Simulation summary

At the PBE0-D3(BJ) level, gaseous Mn(dmae)2 (dmae: 2-dimethylaminoethoxo) shows an energy of the quartet relative to the sextet of 73.0 kJ/mol.